Calculated properties

ωB97X-D3(BJ) run on gaseous Cr(CO)4(N2)⁻, doublet, anion of: tetracarbonyl(dinitrogen)chromium finished: Hirshfeld charge of the chromium atom = 0.13 e, algebraically smallest Hirshfeld charge of an individual carbon monoxide ligand = -0.28 e, most positive Hirshfeld charge on a single CO ligand = -0.23 e, Hirshfeld charge on the dinitrogen ligand = -0.13 e, Hirshfeld spin population ρ_spin(Cr) = 0.39, minimum Hirshfeld spin population on a single CO ligand = -0.01